In in the symmetric tilt Σ3(112)/[1-10] GB of fcc Rh, most favorable segregation site, 1 solute per 0.71 nm²
functional: DFT (r2SCAN)
solute-to-nearest-Rh distance for the In solute: 2.67 Å
Bader charge of solute In: 0.81 e
atomic volume of the In solute (Voronoi): 16.0 Å³

the gas-phase abstraction Ru(cymene)(tmm) + CH3 → Ru(cyclo[C(CH(CH2)(CH3))CHCHC(CH3)CHCH])(tmm) + CH4, cymene: p-cymene, tmm: trimethylenemethane
functional: transition-state theory with Eckart tunneling on ωB97M-V//ωB97X-D3(BJ)
remark: not checked against measurements
base-10 logarithm of the high-pressure-limit probability of reaction per collision at 100 °C: -10.8
base-10 logarithm of the high-pressure-limit probability of reaction per collision at 200 °C: -9.7
base-10 logarithm of the high-pressure-limit probability of reaction per collision at 300 °C: -8.8
base-10 logarithm of the high-pressure-limit probability of reaction per collision at 400 °C: -8.2

amorphous In-Ga oxide (In:Ga = 1:5), O atom (bonded to 2 Ga; 3.86 Å from the defect) at interstitial H (charge +1; as a hydroxyl; nearest metals Ga at 2.5 Å, Ga at 2.6 Å, In at 2.7 Å, Ga at 3.2 Å and Ga at 3.4 Å)
functional: HSE06 on r²SCAN geometries
remark: such values missed their lab check; a learned potential made the glass; includes a lasting rearrangement of the glass
nuclear quadrupole coupling constant C_Q of ¹⁷O: -7.73 MHz

gallium vacancy near the interface of Al2SiO5 with the (0001) surface of GaN, 0.8 Å deep in GaN from interface 1, the Ga-polar (0001) face of GaN in contact with Al2SiO5, coordinated by 3 N and 1 O
functional: hybrid DFT (HSE06)
remark: one site in one model; a metastable level; the defect moves or rebonds away from this site; includes a wider rearrangement of the stack; not converged with the cell's size; this method missed its lab check
ε(+2/+1) − E_VBM, a-Al2SiO5: 2.01 eV
(+2/+1) charge transition level below the CBM of amorphous Al2SiO5: 3.70 eV

zinc-blende ZnS(110), with one H2S for each top Zn, a third of them split into SH and H, band of the wag of SH2 bonded to Zn (mixed with the rock of SH2 bonded to Zn; the higher in wavenumber of 2 such; one mode per cell) at the reacting site before the step S-H* + HfCl4 → S-HfCl3* + HCl, 1.2 nm² cell
functional: DFT-PBEsol
remark: not checked against measurements
infrared intensity I_⊥ (per cell, field perpendicular to the surface plane): 0.0 km/mol

pristine W(110), C atom (in C2H6In; bonded to 3 H and In; one of 2 alike) of the adsorbed product of the step InMe3 → InMe2* + Me*, surface concentration Γ = 0.88 nm⁻²
functional: r²SCAN on r²SCAN+rVV10 geometries
remark: the product may have lower forms
Bader effective charge of carbon in the ground state: -0.38 e
Bader atomic charge q(C) in the core-hole final state, hole charge counted: -1.18 e
number of electrons gained by the adsorbate on core-hole formation from Bader analysis, which overestimates the charge transfer: 0.63

cubic CoSi2 (cobalt disilicide) [No. 225], B bound to the Co vacancy, 8-fold Si-coordinated B, relative to the defect-free host, chemical potentials of α-rhombohedral B and pure Co
functional: PBEsol on rescaled r²SCAN geometries
remark: not checked against measurements
solution energy without ZPE correction: 1.64 eV

amorphous HfO2 with a surface OH density of 6.7 nm⁻², C atom (bonded to 3 H and Si; one of 3 alike) of intact adsorbed SiMe3(OH), surface concentration Γ = 0.84 nm⁻²
functional: r²SCAN ΔSCF on r²SCAN+rVV10 geometries
remark: not checked against measurements; one small patch, and a learned potential made the glass
core-level C 1s binding-energy shift (relative to C bonded to 3 H and Si in gaseous SiMe3(OH)): -1.03 eV
initial-state part of the C 1s shift (relative to C bonded to 3 H and Si in gaseous SiMe3(OH)): 0.26 eV
final-state (screening) part of the C 1s shift (relative to C bonded to 3 H and Si in gaseous SiMe3(OH)): -1.29 eV

rhombohedral YOF [R-3m], Br on O's site, with the pure elements as reservoirs
functional: rev-vdW-DF2 with HSE06 band edges
remark: not converged with the cell's size; not checked against measurements
E_form (E_F at midgap): 5.44 eV
favoured charge state with the Fermi energy at the middle of the band gap: 1 e

cubic NiAl (nickel monoaluminide) [No. 221], Cu_Ni–O_Ni pair (with O off-center), CsCl-type structure, 108-site supercell, pair separation 3.12 Å, lattice-site separation 2.86 Å, 2 shared host neighbors, O coordinated by 4 Al and 1 Ni
functional: PBEsol on rescaled r²SCAN geometries
remark: not checked against measurements; may include binding to the vacancy beside O
E_bind (> 0 attractive, < 0 repulsive): -0.066 eV

bare β-Ga2O3(010), reaction GaCl3(CH3CN)* + 3 H* (on O) → Ga vacancy holding 3 H + GaCl3(CH3CN)(g) at a top Ga atom (originally bonded to 3 O), 1.37 nm² cell
functional: rev-vdW-DF2//r²SCAN+rVV10
remark: not checked against measurements; a state may be metastable; the surface is metastable, as it has a lower form
E_des(etch product): 2.59 eV

single antimony atom on the (111) face of iridium
functional: r²SCAN+rVV10
d(ad–Ir), shortest, most stable site: 2.61 Å
height h at the preferred adsorption site, above the top atom of the clean surface: 2.12 Å
Bader charge at the most stable site: 0.59 e
absolute Hirshfeld spin moment of the adatom at its most stable site: 0.00 μB
ΔE_hcp-fcc: 0.018 eV

the gas-phase oxidative addition Rh(hfac)(CO)2 + NH3 → RhH(hfac)(NH2)(CO)2, hfac: hexafluoroacetylacetonate
functional: ωB97M-V//ωB97X-D3(BJ)
remark: this method missed its lab check on activation energies
activation enthalpy ΔH‡ at 298 K for the singlet pathway from isolated reactants: 164.6 kJ/mol

Si(100)-(2×1), with one NH2 and one H on each dimer, and every NH2 on the same side of the row, Si atom (bonded to 4 F, and to N of the surface) of intact adsorbed SiF4, coverage 0.85 per nm²
functional: r²SCAN ΔSCF on r²SCAN+rVV10 geometries
remark: its lab check passed, but had no case like this
Si 2p3/2 BE (vs. E_vac of the adsorbate-free surface, one-point calibration to experiment): 108.26 eV
Si 2p3/2 chemical shift referenced to the substrate's own Si 2p3/2 line: 5.02 eV
ΔBE_initial(Si 2p3/2) vs. substrate peak: 2.42 eV
final-state relaxation term in BE(Si 2p3/2) − BE(substrate Si 2p3/2): 2.60 eV

elementary step Al(CH3CH(CH2)CH3)Br* → AlBr* + CH3CH(CH2)CH3* on Al-terminated D0_23 ZrAl3(110)
functional: optB88-vdW//rev-vdW-DF2
remark: this method puts whole depositions too far uphill
ΔE of reaction with adsorbates at infinite separation: 0.43 eV

cleavage of the Sc–N bond by HCl in water for the ScF2(H2O)-NHSc(OH)2(H2O) cluster model of ScN, 1 M pre-complexed etchant, +3 explicit H2O, new metal-ligand bond forms first
functional: B3LYP-D4/C-PCM
remark: this method missed its lab check; the metal has fewer neighbors than in many solids, so may react far more easily than its film; the metal may hold too few waters; ωB97M-V's barriers on metals are below measured ones; forms with a further bridge, which can be much lower, were left out
increase in Gibbs energy at 25 °C across the pair of points setting the barrier in ωB97M-V: 54.7 kJ/mol

short-circuited Cr/PbTiO3/Cr heterostructure (tetragonal P4mm film, all layers (001)-oriented), 16 cation planes thick, ending in TiO2 below and PbO above, bcc Cr strained to fit the film, abrupt single-domain model
functional: LDA on r²SCAN+rVV10 geometries
remark: not checked against measurements; carriers spilled into the film in r2SCAN+rVV10, so barriers and fields reflect a pinned band edge, not the interface; sensitive to the k-mesh
Δ[(φ_n,top + φ_n,bottom)/2] between polarization states (up − down): 0.20 eV

Zn-Sn co-doped wurtzite GaN with 25% Zn and 25% Sn on the cation sites, zero pressure, one Ga24Zn12Sn12N48 SQS, single-domain state
functional: r²SCAN+rVV10
remark: not checked against measurements; the gap is narrow, which makes responses unsure
stiffness tensor element c11: 292 GPa
stiffness tensor element c12: 123 GPa
stiffness tensor element c13: 96 GPa
stiffness tensor element c33: 320 GPa
stiffness tensor element c44: 74 GPa

MoTe2 (2H polytype, P63/mmc) containing 5.4×10²⁰ O atoms per cm³ on 2.08% of its Te lattice sites, periodically doped bulk layered solid, neutral dopants, cell held at the pristine r2SCAN+rVV10 size and shape, no spin-orbit interaction
functional: r²SCAN on r²SCAN+rVV10 geometries
remark: not checked against measurements
computed E_g (undoped host): 0.878 eV
computed gap between occupied and unoccupied bands of the doped supercell at the sampled k-points: 0.816 eV

cubic Cu (copper) [No. 225], interstitial N paired with Co substituting for Cu, 108-site supercell, pair separation 4.03 Å, 1 common host neighbor, N coordinated by 6 Cu
functional: DFT (r2SCAN)
remark: not checked against measurements; a lower filling of the d orbitals may be missing
E_bind (> 0 attractive, < 0 repulsive): 0.009 eV

the reaction N2H4* → NH2NH* + H* on Ru(10-15) precovered with 2.4 Me-amd per nm², 1.69 nm² cell, Me-amd: N,N'-dimethylacetamidinate
functional: optB88-vdW//rev-vdW-DF2
remark: the same calculation in rev-vdW-DF2 missed its lab check on clean surfaces' barriers; the barrier may be too high, as the path starts above the reactants' lowest state; any barrier to entering the layer is left out
transition-state energy relative to the gas-phase reactant: -0.56 eV

SiO2(101)-supported Au_3 (α-cristobalite phase, 2.4 –OSiMe3 and 2.4 –OH per nm² of surface), unreacted with the surface
functional: DFT-PBEsol
remark: the same calculation in r2SCAN+rVV10 missed its lab check; may include a change of the surface itself; an atom lies within the surface; the two forms lie at unlike depths, so it's no preference of shape; the flat form isn't level
E(heaped or upright) − E(flat-lying): -0.12 eV

WSi2 [I4/mmm], H trapped at a vacancy of Si, H next to 1 W and 4 Si, including the vacancy's formation, H taken from H2 gas, removed Si referred to the pure element
functional: DFT (r2SCAN)
remark: not checked against measurements; vacancy energies converge slowly with the cell's size in this crystal
solution energy without ZPE correction: 1.63 eV
zero-point-corrected energy of solution ΔE_sol: 1.65 eV

shorted capacitor of polar (Pca21) Hf0.5Zr0.5O2 (001) on Ti-ended TiN(111) and under Pd(111), 8 cation planes thick, ordered alloy, rock-salt TiN and fcc Pd strained to fit the film, abrupt single-domain model, polarization counted from cubic fluorite, polarized away from the top interface
functional: r²SCAN+rVV10
remark: not checked against measurements; the top electrode is strained by up to 5.4%; the film became distorted at an interface
out-of-plane E-field in the film (negative if depolarizing): -9.6 MV/cm

orthorhombic NiSi (nickel monosilicide) [No. 62], vacancy-assisted Pt migration, starting pair Pt_Si–V_Si, lowest pair with Pt at Ni's site, cell axes with b < a < c
functional: optB86b-vdW on r²SCAN geometries
remark: not checked against measurements; may not be converged with the cell's size; the host rearranges differently round the pair and the lone vacancy
vacancy–solute binding energy, positive for attraction: 0.34 eV

(10-10)-oriented AlN whose outermost Al atoms each carry one NH2 and whose outermost N atoms each carry one H, Cl atom (bonded to Ti; one of 4 alike) of intact adsorbed TiCl4, surface concentration Γ = 1.08 nm⁻²
functional: r²SCAN ΔSCF on r²SCAN+rVV10 geometries
remark: its lab check passed, but had no case like this
Cl 2p3/2 BE (vs. E_vac of the adsorbate-free surface, one-point calibration to experiment): 202.36 eV

amorphous In-Ga-Zn oxide (In:Ga:Zn = 4:2:3), Ga atom (with a share of the trapped electrons; neighbours O at 1.90, 1.93 and 2.04 Å; nearest metal Zn at 2.60 Å; 1.69 Å from the defect) at an O vacancy (charge 0; the missing O was bonded to 1 In, 1 Ga and 1 Zn; nearest metals Ga at 1.7 Å, Zn at 1.9 Å, In at 2.4 Å, Zn at 3.0 Å and Zn at 3.5 Å)
functional: DFT (r2SCAN)
remark: such values missed their lab check; a learned potential made the glass; the sign means little, as η is near 1
C_Q (e²qQ/h) of ⁷¹Ga: -25.3 MHz
quadrupolar asymmetry parameter η_Q: 0.98

amorphous In-Ga-Zn oxide (In:Ga:Zn = 2:3:1), Ga atom (bonded to 4 O; 3.99 Å from the defect) at interstitial H (charge +1; as a hydroxyl; nearest metals Ga at 2.6 Å, In at 2.7 Å, In at 2.7 Å, Zn at 3.2 Å and Ga at 3.2 Å)
functional: DFT (r2SCAN)
remark: not checked against measurements; a learned potential made the glass; includes a lasting rearrangement of the glass; without the cell's charged background, about 0.2 eV higher per unit of positive charge; with the core hole its sign may differ
initial-state contribution to the Ga 1s binding energy shift from the average over Ga atoms in the defect-free film: 0.11 eV
initial-state Ga 1s core-level binding energy shift relative to the same atom in the defect-free structure: 0.03 eV

gaseous GaCl2(SMe), name: dichloro(methanethiolato)gallium
functional: binary-encounter-Bethe (BEB) theory on G0W0 levels//ωB97X-D3(BJ)
remark: not checked against measurements
total electron ionization cross section at 100 eV: 15.4 Å²
total electron ionization cross section at 200 eV: 12.2 Å²
total electron ionization cross section at 500 eV: 7.24 Å²
total electron ionization cross section at 1000 eV: 4.46 Å²

dissociation step Mo(NH2)(CO)3(ad) → Mo(CO)3(ad) + NH2(ad) on β-Mo2N(001) with mixed Mo/N termination
functional: harmonic transition-state theory on r²SCAN+rVV10//rev-vdW-DF2
remark: the same calculation in rev-vdW-DF2 missed its lab check on barriers; a ligand is bound by another atom than usual
lg(k_rev/s⁻¹) at 300 °C, site-normalised, unit coverages: 8.4

the reaction SiClF3* → SiClF2* + F* on Si/Ti-terminated Ti5Si3(0001)
functional: harmonic transition-state theory on r²SCAN+rVV10//rev-vdW-DF2
remark: the same calculation in rev-vdW-DF2 missed its lab check on barriers; run without spin, with rev-vdW-DF2's change with spin added; the program warned about an electronic state; the barrier may be too low, as DFT didn't follow the whole path
log10 k_f(200 °C) in s⁻¹: 11.0
log10 k_f(300 °C) in s⁻¹: 11.3
log10 k_f(400 °C) in s⁻¹: 11.6
lg(k_rev/s⁻¹) at 300 °C, site-normalised, unit coverages: -1.6
log10 of the reactive sticking coefficient at 300 °C: 0.0

beta-Si3N4 [P63/m], Se on N's site, 2c (on the threefold axis) N site, charge -1
functional: HSE06 (partly with r²SCAN force constants) + T-matrix
remark: not checked against measurements; the defect's scattering is probably a little low; a charged defect's resonance can depend on the cell's size; this method makes the pure crystal's conductivity far too high
lowest phonon scattering resonance frequency (sharp or broad) from phase-shift analysis: 4.2 THz